Simulation summary

Ga2Pd2Ba3 (100) in Immm, orthorhombic, 8.7 Å film by HSE (remark: doubtful: it includes the strain energy of another functional's geometry) → surface energy 0.56 J m-2
magnesium silicide (Mg2Si) in Pnma, orthorhombic, lead incorporated on the magnesium sublattice (12-fold site), 1 in 16 by r²SCAN+SOC → D(E) averaged from about 0.4 eV below to about 0.4 eV above EF 0.198 states/eV per atom
ScZrNi2 in Fm-3m, (110) surface, 8.9 Å film by r²SCAN → mean NN distance 2.563 Å, film thickness (nucleus to nucleus) 7.144 Å, shortest nearest-neighbor distance 2.543 Å
PdIr2Si2 (100) in P4/mbm, tetragonal, 17.5 Å film by HSE → work function 5.02 eV